DFT results

GeTiO3 [Amm2] | DFT-r2SCAN | cell volume per atom: 12.2 Å³ per atom
hexagonal ZrNbC2 [P-6m2, No. 187], at 5 GPa | mBEEF | cell volume per atom: 11.7 Å³ per atom
trigonal PdNi2 [P-3m1, No. 164] | PET-OMat-S (machine-learned potential) | cell volume per atom: 12.5 Å³ per atom
SnGaSiN3 [Cc] | DFT (LDA) | cell volume per atom: 12.6 Å³ per atom
PtPd3Ni4 [I4/mmm], +1.5% biaxial strain in the (001) plane | DFT-PBEsol | cell volume per atom: 12.8 Å³ per atom
Bi2TeO6 [Cmce], -2% biaxial strain in the (100) plane | GAM | cell volume per atom: 13.7 Å³ per atom
monoclinic Au6CuAl2 [C2/m, No. 12], +1.2% biaxial strain in the (001) plane | EAM (force field) | cell volume per atom: 16.8 Å³ per atom
monoclinic ordered Ge1.5Si1.5C [Pm, No. 6], +0.5% biaxial strain in the (001) plane | PET-MAD-S 1.6 (machine-learned potential) | cell volume per atom: 16.3 Å³ per atom
orthorhombic In7Ge5 [Pmm2, No. 25] | DFT-r2SCAN | cell volume per atom: 23.4 Å³ per atom
tetragonal Zr8Cu2FeNi [P422, No. 89] | DFT-PBEsol | cell volume per atom: 18.0 Å³ per atom
rhombohedral Ni2RuAl4 [R3m, No. 160] | DFT-r2SCAN | cell volume per atom: 13.5 Å³ per atom
tetragonal CsSrBi [P4/nmm, No. 129], at 2 GPa | DFT-r2SCAN | cell volume per atom: 45.4 Å³ per atom
trigonal Al6NP4As [P3m1, No. 156] | GFN1-xTB (tight binding) | cell volume per atom: 20.0 Å³ per atom
Tl2LiMnH6 [P-3m1], at 2 GPa | MACE-MPA-0 (machine-learned potential) | cell volume per atom: 11.9 Å³ per atom
stannite copper cadmium tin sulfide | MS0 | cell volume per atom: 21.3 Å³ per atom
monoclinic Li2HgSiS3Se [Cm, No. 8] | DFT-r2SCAN | cell volume per atom: 21.4 Å³ per atom